DFT results

In the lab, unstrained CoGe2 (phase not stated) shows a band gap of 0 eV (metallic, no gap). Calculations on CoGe₂ [#12] (biaxial ε∥ = +2%, (001) plane) with r²SCAN yield a theoretical band gap of 0.00 eV.

With DD-RSH-CAM, we obtain for BaSrScNbO₆ [#146] a theoretical band gap of 5.41 eV.

Calculations on TeSe₂ [#166] with PBE0-1/3 yield a theoretical band gap of 1.11 eV.

Calculations on AuSb3O6 [P2/m] (on the lattice of AuBi3O6) with TM yield a theoretical band gap of 0.39 eV.

Calculations on Si₂SO₃ [#9] (ordered, space group P1, 54% unlike pairs) with GW (G₀W₀@HSE06) yield a theoretical band gap of 7.68 eV.

Calculations on Rb₄CsI₅ [#71] with TPSSh yield a theoretical band gap of 5.03 eV.

Calculations on VMnPd6 [P4/mmm] with HSE yield a theoretical band gap of 0.00 eV.

With HISS+SOC, we obtain for ZrAgGa [P63/mmc] a theoretical band gap of 0.00 eV.

Calculations on C₁₈Br₆ [#43] (under an applied pressure of 3 GPa) with DD-RSH-CAM yield a theoretical band gap of 1.98 eV.

With rev-vdW-DF2, we obtain for Mo₆RhPd [#200] a theoretical band gap of 0.00 eV.

Calculations on LaCo₄B [#191] (FM) with HSE yield a theoretical band gap of 0.00 eV.

With r²SCAN+D3(BJ), we obtain for C₆H₄BrNO [#4] (under an applied pressure of 8 GPa) a theoretical band gap of 0.90 eV.